DFT results

## PbNiO₃ (#161)
r²SCAN+U results
magnetic moment per atom: 0.0 μB/atom

## zircon-type ThGeO₄
r²SCAN results
calculated density: 7.07 g/cm³
energy above the lowest-energy combination of other phases: -4 meV per atom
crystal binding energy relative to isolated atoms: 6.51 eV per atom
experimental value: density = 7.08 g/cm³ (zircon (β), directly measured density)

## TaSiAs (#129), along: 0 0 1
r²SCAN results
peak tensile stress σ_max of the ideal crystal: 13.5 GPa
ε at σ_max in tension: 10 %

## RbBaBiF₆ (#174)
r²SCAN results
average volume per atom: 16 A^3/atom